First-principles data

When Cu2SO (space group Fmmm) is calculated with PBEsol (remark: doubtful: the cell and its end members may not have kept one structure), the energy of mixing from CuO and CuS in the P42/mmc structure is 93.20 meV/atom.